DFT results

At the ωB97M-V/SMD//B3LYP-D4 level, the first intermediate in the aqueous cleavage of the Si-Si bond of SiH(SiH3)(OH)-SiH3 (a cluster model of silicon) by F⁻ (3 further explicit waters, etchant at 1 mol/L, associative path; at this point: adduct) shows a Si-Si Wiberg bond order (bond to the leaving group) of 0.94, an intrinsic atomic orbital charge on the central Si of 0.74 e, an intrinsic atomic orbital charge on the leaving Si of 0.32 e and a Si-F Wiberg bond order (new bond) of 0.31.